Within r²SCAN, an O atom (bonded to 2 In and 1 Ga; to 3 In and 1 Ga without the defect; 3.80 Å from the defect) at interstitial H (charge +1; as a hydroxyl; nearest metals In at 2.5 Å, In at 2.5 Å, In at 2.6 Å, In at 3.1 Å and Ga at 3.3 Å) in amorphous In-Ga-Zn-O (In:Ga:Zn = 3:2:1) (remark: such values missed their lab check; a learned potential made the glass) is found to have a NQCC C_Q for ¹⁷O of 2.86 MHz and a quadrupole asymmetry parameter η of 0.41. The point defect Ag$_{\mathrm{Ti}}$ in antiferrodistortive strontium titanium oxide (-2 charge state, S = 1/2, near-Ci symmetry) was studied in DD-PBE0 on HSE06 geometries (remark: some of the distortion may be the host's own), where its net spin magnetization summed over all Ag sites equals 0.53 electrons, its net spin magnetization summed over all O sites equals 0.41 electrons, its net spin magnetization summed over all Sr sites equals -0.01 electrons and its net spin magnetization summed over all Ti sites equals 0.07 electrons. An O atom (bonded to 2 Si at 1.68 to 1.71 Å and 1 Ti at 2.54 Å; 2.3 Å from the defect's centre; 2.3 Å into the amorphous SiO2 from the electrode's outer plane) at an O vacancy (2.0 Å into the amorphous SiO2 from the electrode's outer plane) in a stack of metal-insulator-metal stack (amorphous SiO$_2$, TiN(001) electrodes, O excess of 1.7 atoms/nm²) was studied in LAK ΔSCF on r2SCAN geometries (remark: atoms' shifts narrowly missed their lab check; one small model of the interface; the oxide's binding energies are probably too high), where its Fermi-level-referenced O 1s binding energy (calibrated with one measured line) equals 532.66 eV. cation-codoped polar orthorhombic ZrO$_2$ containing Ge (3.12% of cation sites) and Ce (3.12% of cation sites) (stress-free, single Zr$_{30}$GeCeO$_{64}$ special quasirandom structure, lowest-barrier path found without constraints for polarization reversal in 32 formula units) was studied in LDA (remark: not checked against measurements), where its polarization reversal barrier equals 14.2 meV per formula unit. Within DD-RSH-CAM, the point defect Au$_{\mathrm{i}}$ in cubic zinc telluride (remark: a lower state may be missing; a charge may not be stable; this method missed its lab check on levels) is found to have a ZPL position for hole capture by a center of charge 0 of 1.98 eV, a relaxation energy for hole capture in charge state 0 of 0.27 eV, a mean energy of the phonons coupled to hole capture by a centre of charge 0 of 18 meV, a classical barrier for nonradiative hole capture in charge state 0 of 2.67 eV, a free-to-bound emission peak (radiative hole capture, initial q = 0) of 1.71 eV and a full width at half maximum of the emission band at 300 K for hole capture at charge 0 of 0.29 eV. Within RPBE, Sb_5 on clean RuO$_2$(110) (unreacted with the surface) (remark: the same calculation in r2SCAN+rVV10 missed its lab check; the slab's magnetism may be an artefact) is found to have an energy of the non-flat (heaped or upright) geometry referenced to the flat-lying geometry of 0.56 eV. An O atom (bonded to 1 In and 3 Zn; 3.56 Å from the defect) at an O vacancy (charge 0; the missing O was bonded to 1 In, 1 Ga and 2 Zn; nearest metals Zn at 1.6 Å, Zn at 1.6 Å, In at 2.0 Å, Ga at 2.3 Å and Zn at 3.3 Å) in amorphous In-Ga-Zn oxide (In:Ga:Zn = 2:1:3) was studied in r²SCAN (remark: not checked against measurements; a learned potential made the glass; with the core hole its sign may differ), where its O 1s binding energy shift in the initial-state approximation, relative to the O mean in the pristine film equals -0.05 eV and its ΔE$_B$(O 1s, initial state) with respect to the same site in the defect-free cell equals 0.08 eV. W substituting for Al at the Σ3 (111)[1-10] symmetric tilt grain boundary in CsCl-type NiAl (3.52 solute atoms per nm²) was studied in r²SCAN, where its d$_{min}$(W-Ni) equals 2.57 angstrom, its d$_{min}$(W-Al) equals 2.93 angstrom, its Q$_{Bader}$ of solute W equals 0.54 e and its solute-induced expansion normal to the boundary (relative to the clean boundary) equals 0.06 angstrom. Within HSE06, N on O's site with added H near the interface of amorphous SiO2 on β-Ga2O3(-201) (3.1 Å into the β-Ga2O3 from interface 1) (remark: one site in one model; the passivant doesn't stay bonded at the defect) is found to have a net magnetic moment (spin only) in charge state +2 of 0.00 Bohr magnetons. Cu on Al's site in AuAl2 [Fm-3m] (rich limits set by the pure elements or spontaneous vacancies, ignoring other compounds) was studied in RPBE on r2SCAN geometries (remark: not checked against measurements), where its solution energy of Cu under Au-rich conditions, relative to bulk Cu equals 0.13 eV and its solution energy of Cu under Al-rich conditions, relative to bulk Cu equals 0.76 eV. Within r2SCAN on HSE06 geometries, F on O's site next to W on Hf's site in HfZrO4 [Pc] (polar orthorhombic phase, Hf and Zr in alternate (001) planes, charge -1, spin 1, on the O site with 2 Hf and 1 Zr at a mean 2.11 Å, about C1 symmetry, nucleus: Zr with 7 O at 2.07 to 2.34 Å and 1 W at 2.81 Å, 2.81 Å from the atom with the most spin) (remark: hardly checked against measurements for such a metal; the isotropic part lacks core polarization; in a test radical the isotropic part was over 25% off the all-electron value) is found to have a b(⁹¹Zr) (axial hf coupling, A∥ = a + 2b) of 1.28 MHz. Within PBEsol, the band of the Hf-N stretch of N bonded to two C and Hf (mixed with the motion of the slab's own bonds; the lower in wavenumber of 2 such; one mode per cell) at the reacting site after the step N-H* + Hf(NEtMe)4 → N-Hf(NEtMe)3* + HNEtMe on Si(100)-(2×1), with one NH2 and one H on each dimer, and every NH2 on the same side of the row (1.2 nm² cell) (remark: the product may have lower forms) is found to have a mean length of the bonds involved in the stretch of 2.066 angstrom.